DFT results

When ZnS [P3m1, No. 156] is calculated with DFT-PBEsol, the E_form is -0.8 eV/atom. When ZnS (zinc blende, F-43m) is measured, the formation enthalpy is -203 kJ/mol (298 K).
We ran DFT-PBEsol on TiZn [R-3m, No. 166] and found that its average DOS within approximately ±0.2 eV of the Fermi level is 0.716 states/eV per atom, its average Fermi velocity is 3.671 10⁵ m/s and its ΔE relative to the CsCl-type structure is 160.8 meV per atom.
We ran DFT (LDA) on Al2SeS [P-3m1] (on the lattice of Ga2SeS) and found that its wavenumber of the lowest-lying optical phonon at the Brillouin zone centre (negative if imaginary) is 28.17 1/cm.
When In4S3Te3 [C2/m] is calculated with DFT (LDA), the E_form is -0.4 eV/atom.